First-principles data

- La4COBr2 in P-3m1: r2SCAN (remark: the magnetic order is undecided) maximum on-site magnetic moment 0.07 Bohr magnetons, saturation magnetization 0.03 T, spin polarization ratio at the Fermi energy (absolute value) 32 %
- ordered Cd0.25Zn0.75MnS2 in P1: r2SCAN maximum on-site magnetic moment 4.16 Bohr magnetons, saturation magnetization 0.00 T, energy by which FM order is favored over the best competing order -102 meV per magnetic atom
- Cu1 O5 Zn4 in I-4: r2SCAN+U+rVV10 (remark: the magnetic order is undecided) maximum on-site magnetic moment 0.69 Bohr magnetons, saturation magnetization 0.10 T, energy by which FM order is favored over the best competing order 0.0 meV per magnetic atom
- Na4Ca4Mn8Sn3Sb5 in P4mm: r2SCAN maximum on-site magnetic moment 4.13 Bohr magnetons, saturation magnetization 0.00 T, spin polarization ratio at the Fermi energy (absolute value) 0.00 %, energy by which FM order is favored over the best competing order -227 meV per magnetic atom
- CrTiO2N in P-1: r2SCAN maximum on-site magnetic moment 2.32 Bohr magnetons, saturation magnetization 0.00 T, energy by which FM order is favored over the best competing order -92.6 meV per magnetic atom
- As1 Fe2 Mn2 Se2 in P4/nmm: r2SCAN (remark: the magnetic order is undecided) maximum on-site magnetic moment 4.46 Bohr magnetons, saturation magnetization 0.00 T, spin polarization ratio at the Fermi energy (absolute value) 0.00 %, energy by which FM order is favored over the best competing order -24 meV per magnetic atom
- B16 Ir1 Lu4 V3 in Pm: HSE06 (remark: the magnetic order is undecided) maximum on-site magnetic moment 1.36 Bohr magnetons, saturation magnetization 0.00 T, energy by which FM order is favored over the best competing order -53 meV per magnetic atom
- B5 Cr2 Si1 V1 in Pmm2: r2SCAN maximum on-site magnetic moment 1.80 Bohr magnetons, saturation magnetization 0.00 T, spin polarization ratio at the Fermi energy (absolute value) 0.00 %
- Cu1 Mg2 O3 in Immm: r2SCAN+U maximum on-site magnetic moment 0.68 Bohr magnetons, saturation magnetization 0.00 T, energy by which FM order is favored over the best competing order -113 meV per magnetic atom
- O4 Ti3 in I4_1md: r2SCAN+U maximum on-site magnetic moment 0.97 Bohr magnetons, saturation magnetization 0.00 T, energy by which FM order is favored over the best competing order -44 meV per magnetic atom
- Ba4 Fe1 N2 Zn1 in P4/mmm: r2SCAN (remark: the magnetic order is undecided) maximum on-site magnetic moment 2.55 Bohr magnetons, saturation magnetization 0.15 T, spin polarization ratio at the Fermi energy (absolute value) 19 %, energy by which FM order is favored over the best competing order 1 meV per magnetic atom
- FePdSb2Te2 in P21: r2SCAN (remark: the magnetic order is undecided) maximum on-site magnetic moment 2.21 Bohr magnetons, saturation magnetization 0.16 T, spin polarization ratio at the Fermi energy (absolute value) 53 %, energy by which FM order is favored over the best competing order 2 meV per magnetic atom
- Ir2MnSi in I4/mmm: r2SCAN maximum on-site magnetic moment 3.68 Bohr magnetons, saturation magnetization 0.00 T, spin polarization ratio at the Fermi energy (absolute value) 0.00 %, energy by which FM order is favored over the best competing order -15 meV per magnetic atom
- K1 Na1 O6 Os1 Ru1 in R-3: r2SCAN+rVV10 maximum on-site magnetic moment 1.27 Bohr magnetons
- Ca1 Co1 O3 in Imma: r2SCAN maximum on-site magnetic moment 1.94 Bohr magnetons, saturation magnetization 0.56 T, spin polarization ratio at the Fermi energy (absolute value) 39 %, energy by which FM order is favored over the best competing order 27 meV per magnetic atom
- Bi2 Co3 O9 in I23: r2SCAN maximum on-site magnetic moment 0.57 Bohr magnetons, saturation magnetization 0.22 T, energy by which FM order is favored over the best competing order 12 meV per magnetic atom
- Ru2 Si1 V1 in P4/mmm: r2SCAN maximum on-site magnetic moment 1.07 Bohr magnetons, saturation magnetization 0.00 T, spin polarization ratio at the Fermi energy (absolute value) 0.00 %, energy by which FM order is favored over the best competing order -5 meV per magnetic atom
- Ag2 Te3 V2 in P6_3/mmc: r2SCAN maximum on-site magnetic moment 2.61 Bohr magnetons, saturation magnetization 0.00 T, energy by which FM order is favored over the best competing order -97 meV per magnetic atom
- Fe1 O6 V2 in P2_1/c: r2SCAN+U (remark: the magnetic order is undecided) maximum on-site magnetic moment 3.45 Bohr magnetons, saturation magnetization 0.00 T, energy by which FM order is favored over the best competing order 0.0 meV per magnetic atom
- BaFe2O4 in P21: r2SCAN+U maximum on-site magnetic moment 3.67 Bohr magnetons, saturation magnetization 0.00 T, energy by which FM order is favored over the best competing order -306 meV per magnetic atom; vs experiment: BaFe2O4 (Cmc21): ordered moment 4.58 μB (for Fe)
- Os7 Pr22 Th1 Tl4 in Cmc2_1: r2SCAN (remark: 4f moments left out) maximum on-site magnetic moment 0.08 Bohr magnetons, saturation magnetization 0.01 T, spin polarization ratio at the Fermi energy (absolute value) 2 %
- Mg1 O2 V1 in P4/mmm: r2SCAN+U maximum on-site magnetic moment 2.18 Bohr magnetons, saturation magnetization 0.00 T, energy by which FM order is favored over the best competing order -220.1 meV per magnetic atom
- K2OsO4 in Amm2: r2SCAN+rVV10 maximum on-site magnetic moment 0.67 Bohr magnetons, saturation magnetization 0.00 T, energy by which FM order is favored over the best competing order -63 meV per magnetic atom
- Ca1 Cd1 Eu1 Sb2 in Cmc2_1: r2SCAN+rVV10 (remark: the magnetic order is undecided) maximum on-site magnetic moment 6.87 Bohr magnetons, saturation magnetization 0.53 T, energy by which FM order is favored over the best competing order 1 meV per magnetic atom